Crystal  Symmetry  Case  Method  Remark  Result
CdZn4S5  R3m  N substituting for S (site 2 of 5), 20% N  PBE  -  M_tot per cell 0.903 μB; max. atomic spin moment m_s 0.504 μB
baddeleyite titania  -  (001) slab, 9.9 Å thick film  PBEsol  -  average nearest-neighbor distance 1.838 Å; slab thickness between the outermost nuclei 9.382 Å; minimum distance between any two atoms 1.784 Å
FeB-type titanium monosilicide  Pnma  (100) slab, 12.9 Å thick film  PBE  -  electron work function 2.93 eV
indium(III) phosphide  -  substitutional As on the P site, on 1 of 16 sublattice sites  PBE+D3(BJ)  doubtful: it includes the strain energy of another functional's geometry  substitutional energy 0.07 eV